DFT results

Calculations on In3Al2BAs6 (space group Cm) with PET-OMAD-S (machine-learned potential) yield a polycrystalline shear wave velocity of 2.505 km/s and a Debye temperature from elastic wave velocities of 289.7 K. With PET-OMat-S (machine-learned potential), we obtain for V(Sn)× in GaMgN3Sn (space group Cc) (relative to the pure elements, supercell of 36 atoms) an energy of formation of 7.23 eV.